First-principles data

LAK on r2SCAN geometries run on amorphous In-Ga-Zn oxide (In:Ga:Zn = 3:1:1), In atom (bonded to 6 O; 3.25 Å from the defect) at an O vacancy with one H 2.8 Å away (charge -1; as H on metal; the missing O was bonded to 3 In; the metals nearest to the vacant site are In at 1.6 Å, In at 1.8 Å, In at 2.3 Å, In at 3.2 Å and Ga at 3.6 Å) (remark: such values missed their lab check, which had only other elements; a learned potential made the glass; it may ionize in a larger cell; metals trap two of the electrons, and in HSE06 such forms are almost never as stable as charge +1) finished: C_Q (e²qQ/h) of ¹¹⁵In = 183 MHz
PBEsol on HSE06 geometries run on theta-Al2O3 [C2/m], Hf on Al's site next to Mg on Al's site, charge -1, spin 1/2, on the Al site with 6 O at a mean 1.93 Å and the Al site with 6 O at a mean 1.93 Å, about C1 symmetry, nucleus: Mg with 6 O at 1.97 to 2.19 Å, part of the defect, 3.15 Å from the atom with the most spin finished: ²⁵Mg quadrupolar coupling constant CQ = 6.04 MHz, local spin population from Voronoi analysis = 0.000 electrons
DFT (PBEsol) run on monoclinic (P21/c) ZrO2 with In on 6.25% of the cation sites and compensating vacancies on 1.56% of the O sites, clamped to the polar phase's (001) plane at -2% biaxial strain, in its own lowest orientation, one quasi-random Zr30In2O63 cell (remark: not checked against measurements) finished: total energy difference with respect to the Pca2_1 ferroelectric film = -39.2 meV per formula unit
ωB97X-D3(BJ) run on the gas-phase abstraction CuCl + GeH3 → Cu + GeH3Cl finished: reaction entropy ΔSr (298 K, 1 bar) = -37.2 J/(mol K), reaction zero-point energy change ΔE_ZPE = 9.6 kJ/mol
r2SCAN+rVV10 run on glassy Si4O5N2, reaction Si-N + HBr → Si-Br + H-N of one molecule with one Si-N bond, at one 1.62 Å bond picked for a low transition state, with the attacked Si bonded to 4 N, and the leaving N to 2 Si at an angle of 142° to the bond, in the product (remark: a learned potential made the glass; the attacked bond doesn't fully break) finished: Bader charge on the attacked Si atom = 3.02 e, Bader effective charge of the departing N atom = -1.96 e, atoms-in-molecules (AIM) net charge of the molecule's bromine = -0.68 e, transferred-H Bader charge = 0.44 e
ωB97M-V/SMD//B3LYP-D4 run on splitting of Sn(OH)-OSnOH (SnO model cluster) at the Sn–O bond by H2O2 (its O–O bond remaining unbroken) under aqueous conditions, 3 further explicit waters, etchant at 1 mol/L, a path on which the metal first binds the new group (remark: this method missed its lab check; includes the metal's uptake of water; the metal may hold too few waters; forms with a further bridge, which can be much lower, were left out) finished: electronic energy ΔE of the product complex referenced to the free reactants = -125.1 kJ/mol
harmonic transition-state theory on optB88-vdW//rev-vdW-DF2 run on reaction Ni(iPr-amd)2* → Ni(iPr-amd)* + iPr-amd* on Al/Ni-terminated NiAl(110) precovered with 3.0 C2H5 per nm², 1.64 nm² cell, iPr-amd: N,N'-diisopropylacetamidinate (remark: the same calculation in rev-vdW-DF2 missed its lab check on clean surfaces' barriers; the surface itself rearranges; DFT didn't follow the whole path; may be too fast, as any rise to the separated fragments isn't counted) finished: log10(kf/s⁻¹) at 200 °C = 9.9, log10(kf/s⁻¹) at 300 °C = 10.4, log10(kf/s⁻¹) at 400 °C = 10.8
HSE06 hybrid DFT run on monoclinic HfO2 [#14], Ta_Hf-N_O pair, on the O site with 4 Hf neighbours at a mean 2.20 Å, net spin 1 μB at charge -1 and 2 μB at charge -2 (remark: the pair isn't bound at some charges; the host also self-traps holes; such energies were too low in their lab check) finished: vertical optical emission energy, defect to valence band, charge -2 before capture = 4.77 eV
B2GP-PLYP-D3(BJ)//ωB97X-D3(BJ) run on gas-phase dissociative electron attachment e⁻ + Y(OEt)3 → Y(OEt)2 + OEt⁻ (remark: not checked against measurements) finished: thermodynamic threshold (T = 0 K) = 3.11 eV
rev-vdW-DF2//r2SCAN+rVV10 run on fluorinated monoclinic HfO2(-111), with 18.3 F per nm², reaction Hf* + PEt3(g) → Hf(PEt3)* at a top Hf atom (originally bonded to 6 F; already out on the surface, 6.3 Å from its lattice site), in a rebuilt form of the surface, 1.31 nm² cell (remark: not checked against measurements; the surface has many rebuilt forms, and lower ones may exist; the surface is metastable, as it has a lower form) finished: ΔE_rxn for the ligand-uptake step = -1.73 eV
RPBE-D3//r2SCAN+rVV10 run on CF2 on the α-cristobalite SiO2(101) facet with 4.9 OCH3 moieties per nm², coverage 0.61 per nm², intact (remark: not checked against measurements; distant slab atoms move, so it may depend on the cell's size; at best metastable, as a reacted form is lower in r2SCAN+rVV10) finished: electronic adsorption energy ΔE_ads, exothermic negative = -0.09 eV
DD-PBE0 on r2SCAN geometries run on an extra Co atom in amorphous Na2Si2O5, charge 0, mean over cells' lowest sites (remark: not checked against measurements; a learned potential made the glass; an electronic state is unsure) finished: solution energy relative to an isolated Co atom = -0.04 eV
RPBE//rev-vdW-DF2 run on BH2 on Ir(111) with 2.5 Me-amd nm⁻² preadsorbed, 1.61 nm² cell, Me-amd: N,N'-dimethylacetamidinate (remark: the same calculation in rev-vdW-DF2 missed its lab check on clean surfaces; the clean surface's cell may differ in width) finished: E_ads − E_ads(clean surface), positive if weaker = 0.36 eV
r2SCAN meta-GGA run on H diffusion along the Σ11 (332)[1-10] symmetric tilt grain boundary in bcc Mo (remark: this method missed its lab check) finished: solute segregation energy from the preferred site in bulk molybdenum (negative for binding) = -0.82 eV
LC-ωPBE-D3(BJ)/SMD//B3LYP-D4 run on GaCl2(H2O)–SbH2 + H2O (aqueous Ga–Sb cleavage, GaSb cluster model), 3 further explicit waters, in pure water, hydrolysis (remark: this method missed its lab check; no saddle was found, so a constrained structure stands in for it; includes the metal's uptake of water; the metal may hold too few waters) finished: Gibbs energy of the Ga–Sb cleavage transition state (TS2) at 25 °C measured from the reactants at infinite separation = 56.4 kJ/mol
B2GP-PLYP-D3(BJ)//ωB97X-D3(BJ) run on Cr(CO)5(PF3) → Cr(CO)4(PF3) + CO (gas phase) (remark: not checked against measurements) finished: D_0 = 2.13 eV